BaIn2 (space group Fd-3m) was studied in SevenNet-0 (machine-learned potential), where its GH equals 9.54 GPa, its isotropic Young's modulus in the Voigt–Reuss–Hill (VRH) scheme equals 25.82 GPa, its elastic stiffness constant C11 equals 41.43 GPa, its elastic stiffness constant C12 equals 23.44 GPa, its elastic stiffness constant C44 equals 9.91 GPa and its νH equals 0.354.
Within DFT (PBEsol), Cs2Ca2AsBi (space group P4mm) is found to have a GH of 9.97 GPa, an isotropic Young's modulus in the Voigt–Reuss–Hill (VRH) scheme of 25.34 GPa, an elastic stiffness constant C11 of 38.98 GPa, an elastic stiffness constant C12 of 6.01 GPa and an elastic stiffness constant C13 of 11.82 GPa.
TlGaCl2F4 (space group C2/m) was studied in DFT (PBEsol), where its GH equals 20.29 GPa, its isotropic Young's modulus in the Voigt–Reuss–Hill (VRH) scheme equals 47.82 GPa, its max. Γ phonon freq. (computed cell) equals 495.5 1/cm, its νH equals 0.179, its polycrystalline longitudinal elastic wave velocity vl equals 3.147 km/s and its polycrystalline transverse sound velocity equals 1.968 km/s.
Cd7S3SeTe3 (space group R3m) was studied in PET-OMat-S (machine-learned potential), where its GH equals 14.91 GPa, its isotropic Young's modulus in the Voigt–Reuss–Hill (VRH) scheme equals 39.98 GPa, its elastic stiffness constant C11 equals 65.33 GPa, its elastic stiffness constant C12 equals 30.34 GPa, its elastic stiffness constant C13 equals 28.24 GPa and its elastic stiffness constant C33 equals 72.10 GPa.
Within SevenNet-0 (machine-learned potential), CaMgYWO6 (space group Cm) is found to have a GH of 52.03 GPa, an isotropic Young's modulus in the Voigt–Reuss–Hill (VRH) scheme of 138.7 GPa, a νH of 0.332, a polycrystalline longitudinal elastic wave velocity vl of 6.128 km/s, a polycrystalline transverse sound velocity of 3.070 km/s and a Debye temperature from elastic constants of 435.7 K.
Rb2SO2F4 (space group I4/mmm) was studied in DFT (PBEsol), where its GH equals 8.83 GPa, its isotropic Young's modulus in the Voigt–Reuss–Hill (VRH) scheme equals 23.12 GPa, its νH equals 0.310, its polycrystalline longitudinal elastic wave velocity vl equals 3.046 km/s and its polycrystalline transverse sound velocity equals 1.599 km/s.
Within PET-OMAD-S (machine-learned potential), AuAgCu2 (space group P4/mmm) is found to have a GH of 40.06 GPa, an isotropic Young's modulus in the Voigt–Reuss–Hill (VRH) scheme of 109.9 GPa, an elastic stiffness constant C11 of 193.9 GPa, an elastic stiffness constant C12 of 106.0 GPa, an elastic stiffness constant C13 of 133.7 GPa and an elastic stiffness constant C33 of 154.6 GPa.
LaTa2Ru3 (space group P4/mmm) was studied in PET-OMAD-S (machine-learned potential), where its GH equals 60.03 GPa, its isotropic Young's modulus in the Voigt–Reuss–Hill (VRH) scheme equals 161.1 GPa, its elastic stiffness constant C11 equals 316.5 GPa, its elastic stiffness constant C12 equals 114.3 GPa, its elastic stiffness constant C13 equals 93.71 GPa and its elastic stiffness constant C33 equals 292.8 GPa.